Crystal & System & Theory & Minimum interatomic distance between H of the adsorbed molecule and F of the inhibitor layer [Å] & h(Ru) of the precursor above the uppermost heavy atom of the unperturbed layer [Å] & net molecular charge in the adsorbed state (Bader partitioning) [e] \\
\hline
bare Ru(0001) & bis(ethylcyclopentadienyl)ruthenium adsorbed on a full inhibitor layer of CF3COOH (bound by CF3COOH → C2O2F3* + ½ H2; 6.3 per nm²), 1.57 nm² cell & r2SCAN+rVV10 & 2.36 & 3.6 & 0.37 \\